rhombohedral BGa2InP4 (space group R3m), Sn_Ga (site 2 of 2), 1 out of 8 by DFT (LDA) => computed HOMO-LUMO gap 0.000 eV
hexagonal La2O3, Er_La, 1 out of 18 by DFT-HSE06 => computed HOMO-LUMO gap 5.305 eV, M_tot per cell 3 Bohr magnetons, highest spin magnetic moment among all atomic sites 2.973 Bohr magnetons
stannite-type Cu2S4SnZn, Zr_Zn, 1 out of 4 by DFT-r2SCAN => computed HOMO-LUMO gap 0.000 eV
Cu2ZnGeTe4 (space group I-42m), Ta substituting for Cu, 1 in 8 by DFT-HSE06 => computed HOMO-LUMO gap 0.000 eV
monoclinic Ge2S3Sb4Te5 (space group Cm) by SCAN+rVV10 => computed HOMO-LUMO gap 0.000 eV
trigonal Pt2SSe5Sn (space group P3m1), Te_S, 1 out of 4 by rev-vdW-DF2 => computed HOMO-LUMO gap 0.000 eV
tetragonal AlN7Sc6 (space group I4/mmm) by rev-vdW-DF2 => computed HOMO-LUMO gap 0.000 eV
monoclinic Ge5Ru3Y2 (space group C2/c), Sn_Ge (4-fold site), 1 out of 20 by DFT-PBEsol => computed HOMO-LUMO gap 0.000 eV
rhombohedral AsGa4InP4 (space group R3m), P_Ga⁰ (site 4 of 4), 30-site supercell by DFT-PBEsol => computed HOMO-LUMO gap 0.048 eV
Ga2PAs (space group R3) by AM05 => computed HOMO-LUMO gap 0.064 eV
rhombohedral Cl6K2SnSr (space group R3), Ba_K (site 2 of 2), 1 out of 6 by DD-RSH-CAM => computed HOMO-LUMO gap 3.386 eV, M_tot per cell 1 Bohr magnetons, highest spin magnetic moment among all atomic sites 0.397 Bohr magnetons
orthorhombic Cs2P2Ti (space group Ibam), Nb_Ti, 1 out of 6 by DFT-PBEsol => computed HOMO-LUMO gap 0.000 eV
monoclinic As3PRu2 (space group Pm), Pb_P, 1 out of 4 by DFT-HSE06 => computed HOMO-LUMO gap 0.000 eV
monoclinic AsFeO4 (space group C2), Va_Fe⁰, 24-site supercell by DD-RSH-CAM => computed HOMO-LUMO gap 3.744 eV, M_tot per cell 4 Bohr magnetons, highest spin magnetic moment among all atomic sites 4.288 Bohr magnetons
trigonal MgPb3S6Sn2 (space group P3m1) by r2SCAN+rVV10 => computed HOMO-LUMO gap 0.107 eV
M-O4TaY, Sc_Ta, 1 out of 4 by mBJ => computed HOMO-LUMO gap 2.824 eV